DFT results

crystal & functional & closest atomic contact across the interface [Å] \\
\hline
orthorhombic MgSiN2(120)/rhombohedral Ga3PO7(11-20) interface & r2SCAN+rVV10 & 1.70 \\